With ωB97M-V//ωB97X-D3(BJ), we obtain for dissociative electron ionisation of an isolated C2H5 molecule giving neutral CH3CH, H⁺ and 2 outgoing electrons (parent molecule: ethyl radical) (remark: not checked against measurements; a ground state's spin is unsure) a thermochemical reaction threshold ΔE(0 K) of 18.04 eV.
Calculations on the dissociation of an isolated TiF2(OH) molecule into TiF(OH) and F⁻ upon capture of a free electron with CCSD(T)//ωB97X-D3(BJ) (remark: not checked against measurements) yield a thermochemical reaction threshold ΔE(0 K) of 3.14 eV.
With r²SCAN+rVV10, we obtain for the reaction O-H* + GeH4 → O-GeH3* + H2 on amorphous SiO2 with 4.1 OH per nm² (1.45 nm² cell) (remark: this method missed its lab check on barriers; one patch of a glass that a learned potential made; the slab has a lower form) an apparent barrier (transition state vs. separated reactants) of 1.39 eV.
Calculations on Zr at the Σ5 (001) twist grain boundary in fcc Cu (one solute atom per 0.64 nm²) with RPBE (remark: the same calculation in r2SCAN missed its lab check) yield an E_seg at the most favorable segregation site, relative to a substitutional site in bulk Cu (negative if bound) of -0.71 eV.
Calculations on the reaction BO* → B* + O* on Ru(0001) with RPBE//rev-vdW-DF2 (remark: not checked against measurements) yield a reaction energy at infinite separation of the adsorbed species of 0.58 eV.
With RPBE, we obtain for a regular Zn-O bond near the interface of amorphous SiO2 on amorphous InGaZnO4 (model 2) (0.1 Å into the amorphous SiO2 from interface 1, total charge 0, reaction: Zn-O + H2O → Zn-OH + H-O) (remark: one path at one site in one model; no saddle lies above both ends; not checked against measurements) a reverse barrier of 0.72 eV.
With PBEsol ΔSCF on r²SCAN+rVV10 geometries, we obtain for an F atom (bonded to Hf; accepting an H bond from O; one of 3 alike) of intact adsorbed HfF4 on (0001) surface of 4H-SiC with every top-layer Si atom terminated by a single OH (1.02 nm⁻² coverage) (remark: not checked against measurements; an idealized termination) a F 1s core-electron binding energy shift (ΔCEBE) relative to F bound to Hf in an isolated HfF4 molecule of -3.38 eV.
Calculations on a Zn atom (neighbours O at 1.90, 1.97 and 1.99 Å; nearest metal Ga at 2.68 Å; 1.96 Å from the defect) at an O vacancy (charge +1; the missing O was bonded to 1 In, 1 Ga and 2 Zn; nearest metals Ga at 1.9 Å, Zn at 2.0 Å, Zn at 2.4 Å, In at 2.6 Å and In at 3.4 Å) in a-InGaZnO (In:Ga:Zn = 3:1:2) with r²SCAN (remark: not checked against measurements; a learned potential made the glass; the isotropic part lacks core polarization; this form is never the stable one in HSE06) yield an isotropic part of the ⁶⁷Zn hyperfine interaction of 175 MHz, a zinc-67 principal hyperfine parameter A of smallest magnitude of 164 MHz, an intermediate-magnitude principal value of the ⁶⁷Zn hyperfine tensor of 166 MHz and a largest-magnitude principal value of the ⁶⁷Zn hyperfine tensor of 196 MHz.
Calculations on the gas-phase silylation reaction SiH3N(CH3)2 + SiHCl3 → CH3N(CH3)SiH2SiCl3 + H2 with ωB97X-D3(BJ) yield a Si-Si distance (new bond in the first product) of 2.33 Å, a Si-Si Mayer bond order (new bond in the first product) of 0.90, a Si Hirshfeld charge (reaction site, first product) of 0.28 e, a bond length d_H-H (new bond in product 2) of 0.76 Å and an order of the new H–H bond in the second reaction product from Mayer analysis of 1.00.
Calculations on the reaction O(surface) + Cl2(g) → 2 Cl(surface) + 1/2 O2(g) on rutile TiO2 with 7.8 substitutions per nm² (2 Cl for one O) on its originally clean (110) facet (simulation cell with a 1.15 nm² cross-section parallel to the surface) with r²SCAN+rVV10 (remark: not checked against measurements; a rebuilt layer, which a real surface needn't reach; sensitive to the slab's thickness) yield an average ΔE of reaction over the coverage range from zero to the present coverage of 0.31 eV.
Calculations on Zn and Ti co-doped wurtzite AlN (8.33% and 8.33% of cation sites, respectively) ((0001) film, biaxial strain ε = +3%, one quasi-random cation arrangement in an Al40Zn4Ti4N48 cell) with LDA (remark: not checked against measurements) yield an ε_11^S (static, ⊥ c) of 9.74 and a κ_33 (static, fixed strain) of 13.72.
Calculations on inward diffusion of H at the Al/Ni-terminated NiAl(110) surface (the most weakly bound atom of an adsorbed layer of 10.0 H atoms/nm² (7 per cell), with the others left on the surface, from its most stable site on the surface to that up to 2.15 Å deep) with RPBE on rescaled rev-vdW-DF2 geometries (remark: not checked against measurements) yield an E_a (overall, without ZPE) of 1.05 eV.